1. LaYO2Te (I4mm): DFT-r2SCAN volume 20.8 Å³ per atom
2. YInS2 (R3m): PET-OMat-S (machine-learned potential) volume 26.1 Å³ per atom